DFT results

Crystal	System	Theory	Remark	Result
bare a-HfO2	reaction Ru(PhEt)(Et-chd) → Ru(PhEt)* + Et-chd (Ru(PhEt)(Et-chd) = (1-ethyl-1,4-cyclohexadiene)(ethylbenzene)ruthenium), 1.19 nm² cell, gas at 10 Pa	transition-state theory on r²SCAN+rVV10	one patch of a glass that a learned potential made	E_a for desorption of the gaseous product (Arrhenius, 250 °C) 0.83 eV; log10(ν_des / s⁻¹) of the gaseous product at 250 °C 16.8; log10 of the rate coefficient for desorption of the gaseous product in s⁻¹ at 250 °C 8.8
amorphous SiO2 with 4.1 OH per 100 Å² of surface	reaction O-H* + Ni(dmap)2 → O-Ni(dmap)* + Hdmap (Ni(dmap)2 = bis(1-dimethylamino-2-propoxo)nickel), 1.45 nm² cell, gas at 10 Pa	transition-state theory on optB88-vdW//r²SCAN+rVV10	not checked against measurements; one patch of a glass that a learned potential made; the slab has a lower form; with estimated vibrations	E_a for desorption of the gaseous product (Arrhenius, 250 °C) 1.24 eV; log10 of the rate coefficient for desorption of the gaseous product in s⁻¹ at 250 °C 7.9